Calculated properties

PBEsol gives Cd4Sb2O in I4/mmm a density ρ of 7.531 g/cm³, a mean nearest-neighbor separation of 2.460 Å, an a of 4.695 Å, a cell length c of 14.19 Å and a mean first-shell distance at the Cd site of 2.338 Å.
r²SCAN predicts that 2H-aluminum monophosphide has a density ρ of 2.348 g/cm³, a mean nearest-neighbor separation of 2.367 Å, an a of 3.862 Å, a cell length c of 6.346 Å and a mean bond length between the P site and its 4 nearest neighbours of 2.370 Å. When AlP (cubic, F-43m) is measured, the density is 2.4 g/cm³ (300 K).